Co2ZrGe4O12 (space group P4/nbm) by HSE06 hybrid DFT → maximum absolute site-projected moment within Co spheres 2.63 μB
Na5MnZr2F15 (space group Cmcm) by HSE06 hybrid DFT → maximum absolute site-projected moment within Mn spheres 4.21 μB